At the DD-RSH-CAM level, the point defect C_Mg in rutile magnesium fluoride (P4₂/mnm) shows a nearest-neighbour distance dNN of C (neighbour: F), charge +2 of 1.27 Å, a C off-site displacement, q = +2 of 0.54 Å, a nearest-neighbour distance dNN of C (neighbour: F), charge +1 of 1.30 Å, a C off-site displacement, q = +1 of 0.57 Å, a nearest-neighbour distance dNN of C (neighbour: F), charge 0 of 1.44 Å and a C off-site displacement, q = 0 of 0.62 Å.